{"compound": "MoAs2", "space_group": "Cmc21", "method": "LDA", "remark": "doubtful: it includes the strain energy of another functional's geometry", "structural energy difference relative to the C2/m form [meV per atom]": 42.48}